r²SCAN run on amorphous indium gallium oxide with an atomic In:Ga ratio of 2:1, O atom (of a hydroxyl; neighbours In at 2.15 Å (which has 6 O), In at 2.16 Å (6 O); H at 0.969 Å; 0.97 Å from the defect) at interstitial H (charge +1; as a hydroxyl; nearest metals In at 2.5 Å, In at 2.6 Å, In at 2.8 Å, Ga at 2.9 Å and In at 3.0 Å) (remark: not checked against measurements; a learned potential made the glass; includes a lasting rearrangement of the glass; without the cell's charged background, about 0.2 eV higher per unit of positive charge; with the core hole its sign may differ) finished: O 1s BE shift (initial state only) vs. mean O BE of the defect-free film = 0.81 eV, initial-state ΔBE(O 1s) vs. the same atom without the defect = 0.93 eV
r²SCAN run on In-Ga-Zn oxide (amorphous, 1:1:2 metal atomic ratio), O atom (bonded to 1 In, 1 Ga and 2 Zn; 2.44 Å from the defect) at interstitial H (charge -1; as H on metal; nearest metals Ga at 1.7 Å, Zn at 2.2 Å, In at 2.2 Å, Zn at 2.8 Å and In at 3.1 Å) (remark: not checked against measurements; a learned potential made the glass; usually not the lowest form at this charge; without the cell's charged background, about 0.2 eV higher per unit of positive charge; with the core hole its sign may differ) finished: O 1s BE shift (initial state only) vs. mean O BE of the defect-free film = 0.27 eV, initial-state ΔBE(O 1s) vs. the same atom without the defect = -0.46 eV
r²SCAN run on amorphous Ga-Zn oxide (Ga:Zn = 5:1), O atom (bonded to 3 Ga; 2.79 Å from the defect) (the lower in shift of 2 such) at an O vacancy holding one H (charge +1; as H on metal; the missing O was bonded to 3 Ga; nearest metals Ga at 1.7 Å, Ga at 2.3 Å, Ga at 2.5 Å, Ga at 2.9 Å and Ga at 3.3 Å) (remark: not checked against measurements; a learned potential made the glass; without the cell's charged background, about 0.2 eV higher per unit of positive charge; with the core hole its sign may differ) finished: O 1s BE shift (initial state only) vs. mean O BE of the defect-free film = -0.25 eV, initial-state ΔBE(O 1s) vs. the same atom without the defect = -0.07 eV
r²SCAN run on amorphous indium zinc oxide with an atomic In:Zn ratio of 1:2, O atom (bonded to 1 In and 3 Zn; 3.56 Å from the defect) at an O vacancy (charge 0; the missing O was bonded to 2 In and 2 Zn; nearest metals In at 1.7 Å, Zn at 2.1 Å, Zn at 2.4 Å, In at 2.6 Å and Zn at 3.2 Å) (remark: not checked against measurements; a learned potential made the glass; it may ionize in a larger cell; with the core hole its sign may differ) finished: O 1s BE shift (initial state only) vs. mean O BE of the defect-free film = -0.17 eV, initial-state ΔBE(O 1s) vs. the same atom without the defect = 0.05 eV
r²SCAN run on amorphous Ga-Zn oxide (Ga:Zn = 1:1), O atom (bonded to 1 Ga and 2 Zn; 3.98 Å from the defect) at an O vacancy (charge +2; the missing O was bonded to 2 Ga and 1 Zn; nearest metals Ga at 1.8 Å, Zn at 2.5 Å, Ga at 2.6 Å, Ga at 2.7 Å and Ga at 3.4 Å) (remark: not checked against measurements; a learned potential made the glass; includes a lasting rearrangement of the glass; without the cell's charged background, about 0.2 eV higher per unit of positive charge; with the core hole its sign may differ) finished: O 1s BE shift (initial state only) vs. mean O BE of the defect-free film = -0.35 eV, initial-state ΔBE(O 1s) vs. the same atom without the defect = 0.05 eV
r²SCAN run on In-Ga-Zn oxide (amorphous, 1:3:6 metal atomic ratio), O atom (bonded to 2 Ga and 1 Zn; 3.30 Å from the defect) at an O vacancy holding one H (charge -1; as H on metal; the missing O was bonded to 1 Ga and 3 Zn; nearest metals Zn at 1.5 Å, Ga at 1.7 Å, Zn at 2.0 Å, Zn at 2.3 Å and Ga at 3.4 Å) (remark: not checked against measurements; a learned potential made the glass; metals trap two of the electrons, and in HSE06 such forms are almost never as stable as charge +1; without the cell's charged background, about 0.2 eV higher per unit of positive charge; with the core hole its sign may differ) finished: O 1s BE shift (initial state only) vs. mean O BE of the defect-free film = 0.18 eV, initial-state ΔBE(O 1s) vs. the same atom without the defect = -0.23 eV
r²SCAN run on amorphous Ga-Zn oxide (Ga:Zn = 1:5), O atom (bonded to 1 Ga and 2 Zn; 3.02 Å from the defect) at an O vacancy holding two H (charge +2; as one H on metal and a hydroxyl; the missing O was bonded to 1 Ga and 3 Zn; nearest metals Ga at 1.8 Å, Zn at 1.9 Å, Zn at 2.5 Å, Ga at 3.2 Å and Zn at 3.2 Å) (remark: not checked against measurements; a learned potential made the glass; without the cell's charged background, about 0.2 eV higher per unit of positive charge; with the core hole its sign may differ) finished: O 1s BE shift (initial state only) vs. mean O BE of the defect-free film = 0.15 eV, initial-state ΔBE(O 1s) vs. the same atom without the defect = 0.32 eV
r²SCAN run on amorphous In2O3, O atom (bonded to 4 In; 3.96 Å from the defect) at an O vacancy (charge 0; the missing O was bonded to 4 In; nearest metals In at 1.7 Å, In at 2.0 Å, In at 2.3 Å, In at 2.7 Å and In at 3.4 Å) (remark: not checked against measurements; a learned potential made the glass; with the core hole its sign may differ) finished: O 1s BE shift (initial state only) vs. mean O BE of the defect-free film = -0.25 eV, initial-state ΔBE(O 1s) vs. the same atom without the defect = 0.01 eV
r²SCAN run on In-Ga-Zn oxide (amorphous, 5:1:6 metal atomic ratio), O atom (bonded to 2 In and 2 Zn; 3.08 Å from the defect) at two interstitial H from a split H2 (charge 0; as one H on metal and a hydroxyl; the metals nearest to either H are Zn at 1.7 Å, Zn at 1.8 Å, In at 2.7 Å, Zn at 2.7 Å and Zn at 2.7 Å) (remark: not checked against measurements; a learned potential made the glass; with the core hole its sign may differ) finished: O 1s BE shift (initial state only) vs. mean O BE of the defect-free film = -0.09 eV, initial-state ΔBE(O 1s) vs. the same atom without the defect = 0.06 eV
r²SCAN run on amorphous In-Ga-Zn oxide (In:Ga:Zn = 1:4:1), O atom (bonded to 3 Ga and 1 Zn; 3.06 Å from the defect) at interstitial H (charge +1; as a hydroxyl; nearest metals Zn at 2.5 Å, Ga at 2.6 Å, In at 2.6 Å, Ga at 2.8 Å and Ga at 2.8 Å) (remark: not checked against measurements; a learned potential made the glass; includes a lasting rearrangement of the glass; without the cell's charged background, about 0.2 eV higher per unit of positive charge; with the core hole its sign may differ) finished: O 1s BE shift (initial state only) vs. mean O BE of the defect-free film = -0.37 eV, initial-state ΔBE(O 1s) vs. the same atom without the defect = 0.26 eV
r²SCAN run on amorphous indium gallium oxide with an atomic In:Ga ratio of 1:2, O atom (bonded to 1 In and 2 Ga; to 1 In and 3 Ga without the defect; 2.82 Å from the defect) at interstitial H (charge -1; as a hydroxyl; nearest metals Ga at 2.4 Å, Ga at 2.5 Å, Ga at 2.8 Å, In at 2.9 Å and In at 3.2 Å) (remark: not checked against measurements; a learned potential made the glass; metals trap two of the electrons, and in HSE06 such forms are almost never as stable as charge +1; includes a lasting rearrangement of the glass; without the cell's charged background, about 0.2 eV higher per unit of positive charge; with the core hole its sign may differ) finished: O 1s BE shift (initial state only) vs. mean O BE of the defect-free film = 0.14 eV, initial-state ΔBE(O 1s) vs. the same atom without the defect = -0.11 eV
r²SCAN run on In-Ga-Zn oxide (amorphous, 3:1:1 metal atomic ratio), O atom (bonded to 2 In and 1 Ga; 2.72 Å from the defect) at an O vacancy with one H 2.8 Å away (charge -1; as H on metal; the missing O was bonded to 3 In and 1 Ga; the metals nearest to the vacant site are Ga at 1.4 Å, In at 2.0 Å, In at 2.5 Å, In at 3.6 Å and Ga at 3.9 Å) (remark: not checked against measurements; a learned potential made the glass; metals trap two of the electrons, and in HSE06 such forms are almost never as stable as charge +1; without the cell's charged background, about 0.2 eV higher per unit of positive charge; with the core hole its sign may differ) finished: O 1s BE shift (initial state only) vs. mean O BE of the defect-free film = -0.15 eV, initial-state ΔBE(O 1s) vs. the same atom without the defect = -0.10 eV
r²SCAN run on In-Ga-Zn oxide (amorphous, 10:1:1 metal atomic ratio), O atom (bonded to 2 In and 1 Ga; 2.70 Å from the defect) at interstitial H (charge -1; as a hydroxyl; nearest metals In at 2.5 Å, In at 2.6 Å, In at 2.7 Å, In at 2.7 Å and In at 3.0 Å) (remark: not checked against measurements; a learned potential made the glass; it may ionize in a larger cell; metals trap two of the electrons, and in HSE06 such forms are almost never as stable as charge +1; includes a lasting rearrangement of the glass; without the cell's charged background, about 0.2 eV higher per unit of positive charge; with the core hole its sign may differ) finished: O 1s BE shift (initial state only) vs. mean O BE of the defect-free film = -0.22 eV, initial-state ΔBE(O 1s) vs. the same atom without the defect = 0.46 eV
r²SCAN run on In-Ga-Zn oxide (amorphous, 3:1:2 metal atomic ratio), O atom (bonded to 1 In, 1 Ga and 2 Zn; 2.99 Å from the defect) at an O vacancy (charge 0; the missing O was bonded to 1 In and 2 Zn; nearest metals Zn at 1.7 Å, Zn at 1.8 Å, In at 1.8 Å, In at 3.2 Å and Ga at 3.5 Å) (remark: not checked against measurements; a learned potential made the glass; with the core hole its sign may differ) finished: O 1s BE shift (initial state only) vs. mean O BE of the defect-free film = 0.53 eV, initial-state ΔBE(O 1s) vs. the same atom without the defect = 0.14 eV
r²SCAN run on amorphous indium zinc oxide with an atomic In:Zn ratio of 2:1, O atom (bonded to 3 In and 1 Zn; 3.40 Å from the defect) at interstitial H (charge -1; as a hydroxyl; nearest metals Zn at 2.3 Å, Zn at 2.4 Å, Zn at 2.7 Å, In at 2.7 Å and In at 3.0 Å) (remark: not checked against measurements; a learned potential made the glass; it may ionize in a larger cell; metals trap two of the electrons, and in HSE06 such forms are almost never as stable as charge +1; without the cell's charged background, about 0.2 eV higher per unit of positive charge; with the core hole its sign may differ) finished: O 1s BE shift (initial state only) vs. mean O BE of the defect-free film = 0.17 eV, initial-state ΔBE(O 1s) vs. the same atom without the defect = 0.03 eV
r²SCAN run on In-Ga-Zn oxide (amorphous, 1:2:1 metal atomic ratio), O atom (neighbours Ga at 1.94 Å (which has 5 O), Zn at 2.09 Å (4 O), In at 2.23 Å (6 O), In at 2.38 Å (6 O)), defect-free, melt-quenched sample 7 (remark: not checked against measurements; a learned potential made the glass) finished: O 1s BE shift (initial state only) vs. mean O BE of the defect-free film = -0.40 eV